DFT results

At the revPBE level, α-Ti (at p = 12 GPa) (remark: doubtful) shows a Fermi velocity averaged over the Fermi surface of 2.770 10⁵ m/s. According to GGA-PBE, Ag [Fm-3m] has a Fermi velocity averaged over the Fermi surface of 13.90 10⁵ m/s, a shear modulus (VRH average) of 27.86 GPa, a Young's modulus (Voigt–Reuss–Hill average) of 75.86 GPa, an elastic stiffness coefficient c11 of 111.3 GPa, an elastic stiffness coefficient c12 of 81.18 GPa and an elastic stiffness coefficient c44 of 42.05 GPa. As measured, it has a shear modulus of 29 GPa (polycrystal, cast block, average over directions, torsion), a Young's modulus of 81 GPa, a C11 of 130.5 GPa (A1, single crystal, 77 K, adiabatic), a C12 of 93.7 GPa (single crystal, 298 K) and a C44 of 43.7 GPa (single crystal). According to PW91, the Rh-Al compound RhAl3 [No. 221] (remark: doubtful) has a Fermi velocity averaged over the Fermi surface of 5.722 10⁵ m/s. According to GGA-PBEsol, ZrS [P4/nmm] (+6.75% shear strain between [100] and [001]) (remark: doubtful) has a Fermi velocity averaged over the Fermi surface of 5.078 10⁵ m/s. According to WC, hcp Mg [P63/mmc] (at 2 GPa) has a Fermi velocity averaged over the Fermi surface of 10.28 10⁵ m/s. At the DFT-LDA level, CuSn3 [P4/mmm] (remark: doubtful) shows a Fermi velocity averaged over the Fermi surface of 10.84 10⁵ m/s. At the GGA-PBEsol level, the Ti-Cu-Al compound Ti2CuAl [No. 123] (remark: doubtful) shows a Fermi velocity averaged over the Fermi surface of 2.447 10⁵ m/s. At the AM05 level, β-MgPd3 (remark: doubtful) shows a Fermi velocity averaged over the Fermi surface of 3.548 10⁵ m/s.